Calculated properties

[r2SCAN+rVV10] amorphous SiO2 with 4.1 OH per nm², bis(2,4-dimethylpentadienyl)ruthenium adsorbed on a full inhibitor layer of acetic acid (bound by AcOH + OH* → C2H3O2* + H2O; 3.4 per nm²), less one molecule per cell,, 1.45 nm² cell (remark: one patch of a glass that a learned potential made; the slab has a lower form): d(H_ads–O_surf), shortest = 2.33 Å, Ru height of the precursor above the pristine layer's top heavy atom = 1.1 Å, net charge of the adsorbed molecule by Bader charge analysis = 0.02 e